Simulation summary

At the r²SCAN level, GeSiCSn (space group Pm) shows a density of electronic states g(E) within roughly 0.4 eV on either side of the Fermi level of 0.081 states/eV per atom.
At the TPSS level, a Si substitutional on As (Si<sub>As</sub>) (site 2 of 3) in monoclinic W<sub>2</sub>As<sub>3</sub> (space group C2/m, monoclinic) (x_Si = 8.33%) shows a density of electronic states g(E) within roughly 0.4 eV on either side of the Fermi level of 0.407 states/eV per atom.
At the GFN1-xTB (tight binding) level, a Sb substitutional on Ti (Sb<sub>Ti</sub>) in trigonal TiPtSe<sub>4</sub> (space group P-3m1, trigonal) (1/4 substitution) shows a density of electronic states g(E) within roughly 0.4 eV on either side of the Fermi level of 0.832 states/eV per atom.
According to PBE+D3(BJ), a Ge substitutional on As (Ge<sub>As</sub>) in tetragonal Zr<sub>2</sub>AlAsTe<sub>2</sub> (space group P-4m2, tetragonal) (x_Ge = 25%) has a density of electronic states g(E) within roughly 0.4 eV on either side of the Fermi level of 0.275 states/eV per atom.
According to MS2, Sn substituting for Sb in CuPt-ordered Ga2AsSb (space group R3m) (25% Sn) has a density of electronic states g(E) within roughly 0.4 eV on either side of the Fermi level of 0.152 states/eV per atom.
At the PBE+D3(BJ) level, a neutral missing Pt atom (v<sub>Pt</sub>) (next to 3 S and 3 Te) in trigonal Pt<sub>2</sub>S<sub>3</sub>Te (space group P3m1, trigonal) (calculated in a cell of 24 atoms) shows a density of electronic states g(E) within roughly 0.4 eV on either side of the Fermi level of 0.291 states/eV per atom.
According to MS2, orthorhombic Li<sub>4</sub>Fe<sub>4</sub>PAs<sub>3</sub> (space group Amm2, orthorhombic) has a density of electronic states g(E) within roughly 0.4 eV on either side of the Fermi level of 0.497 states/eV per atom.
According to GFN1-xTB (tight binding), a B substitutional on Si (B<sub>Si</sub>) (next to 1 C) in rhombohedral CSi<sub>3</sub> (space group R3m, rhombohedral) (1/21 substitution) has a density of electronic states g(E) within roughly 0.4 eV on either side of the Fermi level of 0.146 states/eV per atom.
At the r²SCAN level, Mo substituting for Ta (site 1 of 3) in ZrTa6C7 (space group R-3m) (5.56% Mo) shows a density of electronic states g(E) within roughly 0.4 eV on either side of the Fermi level of 0.289 states/eV per atom.
According to GGA-PBEsol, α-Ti has a density of electronic states g(E) within roughly 0.4 eV on either side of the Fermi level of 1.270 states/eV per atom.
At the r²SCAN level, Nb substituting for Ti in HfTiGa2As2 (space group C2) (1 in 6) shows a density of electronic states g(E) within roughly 0.4 eV on either side of the Fermi level of 0.274 states/eV per atom.
At the GGA-PBE level, a Pt substitutional on Ru (Pt<sub>Ru</sub>) (next to 4 Al, 4 Ru and 4 Ti) in tetragonal Ti<sub>2</sub>Ru<sub>3</sub>Al<sub>3</sub> (space group P-4m2, tetragonal) (1/12 substitution) shows a density of electronic states g(E) within roughly 0.4 eV on either side of the Fermi level of 0.639 states/eV per atom.
According to r2SCAN+D3(BJ)-ATM+SOC, a neutral missing N atom (v<sub>N</sub>) (site 2 of 2) in tetragonal Hf<sub>4</sub>N<sub>3</sub> (space group I4/mmm, tetragonal) (calculated in a cell of 35 atoms) has a density of electronic states g(E) within roughly 0.4 eV on either side of the Fermi level of 0.455 states/eV per atom.
At the GGA-PBEsol level, Au substituting for Pd (next to 3 Ca and 6 Pb) in CaPdPb (space group P-62m) (11.1% Au) shows a density of electronic states g(E) within roughly 0.4 eV on either side of the Fermi level of 0.474 states/eV per atom.
At the GGA-PBE level, a Bi substitutional on Nb (Bi<sub>Nb</sub>) in trigonal Ba<sub>3</sub>ZrNb<sub>2</sub>O<sub>9</sub> (space group P-3m1, trigonal) (x_Bi = 25%) shows a density of electronic states g(E) within roughly 0.4 eV on either side of the Fermi level of 0.143 states/eV per atom.
At the GGA-PBE level, rhombohedral WMoB<sub>4</sub> (space group R3m, rhombohedral) shows a density of electronic states g(E) within roughly 0.4 eV on either side of the Fermi level of 0.282 states/eV per atom.